Simulation summary

PBEsol, with HSE06's band energies gives beryllium imide in P4/nmm (carriers: electrons) an electron mobility μ_e along the most favorable axis, from full electron–phonon matrix elements of 640 cm²/(V s), a μ_n in the basal plane of a hexagonal, trigonal or tetragonal structure of 640 cm²/(V s), a μ_e ∥ c in a uniaxial crystal of 200 cm²/(V s), an n-type weighted mobility μ_n(m_d*/m_0)^(3/2) of 200 cm²/(V s), an electron transport relaxation time τ_e of 150 fs and a magnitude of the thermoelectric power α for electron doping of 10¹⁸ cm⁻³ within that model of 370 uV/K.

PBEsol, with HSE06's band energies predicts that cadmium metagermanate ilmenite in R3̄ (carriers: electrons) has an electron mobility μ_e along the most favorable axis, from full electron–phonon matrix elements of 340 cm²/(V s), a μ_n in the basal plane of a hexagonal, trigonal or tetragonal structure of 340 cm²/(V s), a μ_e ∥ c in a uniaxial crystal of 260 cm²/(V s), an n-type weighted mobility μ_n(m_d*/m_0)^(3/2) of 37 cm²/(V s), an electron transport relaxation time τ_e of 44 fs and a magnitude of the thermoelectric power α for electron doping of 10¹⁸ cm⁻³ within that model of 270 uV/K.